{"compound": "vacancy-compensated Be-doped Pca2₁ ZrO2, Be on 3.12% of cation sites and vacancies on 1.56% of O sites", "system": "one Zr31BeO63 quasi-random supercell as a single-domain (111) film, equibiaxial strain of 0%, Voigt axes set with 1 on the long axis and 3 on the polarization vector counted from the fluorite structure", "method": "DFT (r2SCAN)", "remark": "not checked against measurements; functionals disagree widely", "substrate-clamped piezoelectric constant d33,f in the out-of-plane direction [pm/V]": -1.73}
{"compound": "Σ3 (111)[1-10] symmetric tilt grain boundary of CsCl-structured RuAl with substitutional Ni on Ru sites", "system": "GB solute coverage = 3.24 atoms nm⁻²", "method": "LAK + Landauer transport", "remark": "the same calculation in r2SCAN missed its lab check on pure metals' clean boundaries; the solute hardly binds there; the solute's site lies off the boundary plane; may not be converged", "ΔRA relative to the clean boundary [fΩ m²]": -0.27, "area-normalized resistance [fΩ m²]": 1.26, "average electron reflection coefficient [%]": 63.6, "areal Landauer conductance [×10¹⁵ S/m²]": 0.5060}